Simulation summary

Formula	Symmetry	System	Functional	Result
Hf3MoAs6	P21/m	-	r2SCAN+rVV10	density 9.87 g/cm³; energy above competing phases 82 meV/atom; cohesive energy 5.19 eV/atom; states at Fermi level 0.25 per eV per atom
Zr5Pb3O	P6_3/mcm	(10-12) slab	r2SCAN meta-GGA	surface energy 1.18 J/m2